Simulation summary

formula, symmetry, case, functional, remark, result
titanium aluminum carbide (Ti4AlC3), P63/mmc, "carbon-site boron (BC) (site 1 of 2), 16.7% B", DFT (LDA), -, electronic DOS in a window of about ±0.4 eV centered on the Fermi energy 0.392 states/eV per atom
α-PtTi, -, "titanium-site zirconium (ZrTi), 25% Zr", DFT-HSE06, -, electronic DOS in a window of about ±0.4 eV centered on the Fermi energy 0.588 states/eV per atom
Zr5Ge3N, P63/mcm, "neutral zirconium on the germanium site (ZrGe), 36-atom cell", rMS-RPBEl, -, electronic DOS in a window of about ±0.4 eV centered on the Fermi energy 0.491 states/eV per atom
SrHf2N3, Immm, "neutral Hf interstitial, 30-atom cell", rev-vdW-DF2, -, electronic DOS in a window of about ±0.4 eV centered on the Fermi energy 0.274 states/eV per atom
VMnGaC, P-3m1, "neutral Mn vacancy, 32-atom cell", DFT-r2SCAN, -, electronic DOS in a window of about ±0.4 eV centered on the Fermi energy 0.407 states/eV per atom; spin polarization ratio near the Fermi energy -16.36 %; total spin moment per cell 15.74 μ_B; largest atomic spin magnetic moment 2.541 μ_B
Mg2TaPd9 intermetallic, P4/mmm, "neutral hydrogen interstitial (H_{i}), 24-atom cell", r²SCAN-L, -, electronic DOS in a window of about ±0.4 eV centered on the Fermi energy 0.628 states/eV per atom
Pt4VS3Se7, Cm, "platinum-site bismuth (Bi_{Pt}) (site 4 of 4), 12.5% Bi", DFT (LDA), "doubtful: the cells may differ in a second way, such as a distortion that only some of them made, so their differences needn't come from the stated change", electronic DOS in a window of about ±0.4 eV centered on the Fermi energy 0.367 states/eV per atom; spin polarization ratio near the Fermi energy 30.29 %; total spin moment per cell 2.359 μ_B; largest atomic spin magnetic moment 1.246 μ_B
manganese iron gallium carbide (Mn2Fe4Ga2C), P4/mmm, -, r²SCAN+rVV10, -, electronic DOS in a window of about ±0.4 eV centered on the Fermi energy 0.564 states/eV per atom; spin polarization ratio near the Fermi energy -29.04 %; largest atomic spin magnetic moment 3.021 μ_B